First-principles data

CdTa2O6 in C2/m was studied in r2SCAN, where its heat of formation equals -2.72 eV per atom.
Within MACE-MPA-0 (machine-learned potential), Y2NiSi in Amm2 is found to have a heat of formation of -0.65 eV per atom.
Zr3PdAl3Si2 in P-62m was studied in PET-OMat-S (machine-learned potential), where its heat of formation equals -0.74 eV per atom.
Within r2SCAN, TiRhCo4 in F-43m (remark: doubtful) is found to have a heat of formation of -0.25 eV per atom.